| Compound | Space group | System | Functional | Result |
|---|---|---|---|---|
| Ce4B4At5 | C2/m | - | r2SCAN+rVV10 | theoretical electronic band gap 0.09 eV |
| Mg2Rh3Bi | P-3m1, No. 164 | - | DFT-r2SCAN | ε_2^inter(3 eV) 11; ε_2^inter(5 eV) 9.0 |
| Rh2ZnGa | Pmma | - | DFT-r2SCAN | mean atoms-in-molecules (AIM) basin volume for Rh 16.2 Å³; mean atoms-in-molecules (AIM) basin volume for Zn 10.5 Å³; mean atoms-in-molecules (AIM) basin volume for Ga 10.6 Å³ |
| Ca2MgAg | P4/mmm, No. 123 | - | DFT-r2SCAN | theoretical electronic band gap 0.00 eV |
| Sr3CaIr2O9 | P2_1/c, No. 14 | - | DFT-r2SCAN | K_0 146 GPa |
| Y8AgIn3 | P63mc | - | DFT-r2SCAN | occupation n_5p per In atom 2.6; DOS-weighted average of E − E_F over occupied In 5p states -1.81 eV |
| V3SiS6 | P63/mcm | - | DFT-r2SCAN | effective mass of conduction electrons within the a–b plane 1.8 m_e; m_e*[001] 1.0 m_e |
| La2YGa4 | Immm, No. 71 | - | DFT-r2SCAN | mean atomic volume 25.1 Å³/atom |
| Y2ScCu4Ge4 | Immm | - | DFT-r2SCAN | unscreened Drude plasma frequency ħω_p 3.19 eV; lowest bare plasma energy over all polarisations 2.43 eV; lowest plasmon frequency 15.73 eV; absorptance averaged over the solar spectrum in the opaque limit 50 %; daylight transmission at 10 nm thickness 26 %; spectral width of the hyperbolic regime 0.00 eV |
| Zr11Fe4Zn9 | Cmmm, No. 65 | - | DFT-r2SCAN | average partial charge on zirconium by Bader partitioning 1.21 e; average partial charge on iron by Bader partitioning -1.27 e; average partial charge on zinc by Bader partitioning -0.91 e |
| Y2NiSi3 | Fmmm, No. 69 | - | DFT-r2SCAN | avg. Im ε_inter for λ from 800 to 2500 nm 18 |
| MnSc2VO6 | P1, No. 1 | - | r2SCAN+U | average spin moment per Mn atom including induced moments 5 Bohr magnetons; average spin moment per V atom including induced moments 1 Bohr magnetons |
| LaRh3BP | Cmcm, No. 63 | - | DFT-r2SCAN | unscreened Drude plasma frequency ħω_p 2.25 eV; lowest bare plasma energy over all polarisations 2.05 eV; lowest plasmon frequency 14.59 eV; absorptance averaged over the solar spectrum in the opaque limit 51 %; daylight transmission at 10 nm thickness 26 %; spectral width of the hyperbolic regime 0.00 eV |
| DyPt2Si2 | I4/mmm, No. 139 | - | DFT-r2SCAN | ε_2^inter(3 eV) 11; ε_2^inter(5 eV) 8.0 |
| C32H26O6 | P-1, No. 2 | - | DFT-HSE06 | theoretical electronic band gap 2.99 eV |
| Pt2AgIn | P4/mmm, No. 123 | - | DFT-r2SCAN | average partial charge on platinum by Bader partitioning -0.56 e; average partial charge on silver by Bader partitioning 0.14 e; average partial charge on indium by Bader partitioning 0.99 e |
| AgAu2AlTe4 | I-42m, No. 121 | - | r2SCAN+rVV10 | mean atomic volume 29.8 Å³/atom |
| La4FeGa3O12 | P-1 | - | r2SCAN+U | effective mass of holes at 9° to the c-axis 1.5 m_e; hole effective mass at 10° from [1−10] 2.1 m_e; hole effective mass at 6° from [110] 3.1 m_e |
| Ru2FeSi | P4/mmm, No. 123 | 99Ru Mössbauer spectrum | DFT-r2SCAN | Ru Mössbauer shift δ (w.r.t. Ru metal) -0.34 mm/s; Ru quadrupole coupling constant 0.00 mm/s; V_zz(Ru) 0.045 ×10²¹ V/m²; electric field gradient asymmetry η at the ruthenium nucleus 0.00 |
| C15H14N4O6 | P-1, No. 2 | - | r2SCAN+rVV10 | energy offset between the first and second valence bands 0.09 eV |
| LaTa2O5N | P1, No. 1 | - | DFT-r2SCAN | E_f -3.04 eV atom⁻¹ |
| Y3Mn2Ga9 | Immm | - | DFT-r2SCAN | normalized volume derivative of the magnetic moment, (V/M)(dM/dV) 0.78; bulk modulus of elasticity 83.6 GPa |
| Cs4CdU3O12 | Im-3m, No. 229 | - | DFT-r2SCAN | mean atoms-in-molecules (AIM) basin volume for Cs 28.1 Å³; mean atoms-in-molecules (AIM) basin volume for Cd 16.1 Å³; mean atoms-in-molecules (AIM) basin volume for U 14.3 Å³; mean atoms-in-molecules (AIM) basin volume for O 14.0 Å³ |
| Sr2ScAlSe5 | Cmc21 | - | r2SCAN+rVV10 | linear pressure coefficient of E_g -61.4 meV/GPa; theoretical dE_g/d ln V 2.85 eV; theoretical rate of change of the minimum vertical gap with the natural logarithm of volume 2.43 eV; bulk modulus of elasticity 46.4 GPa |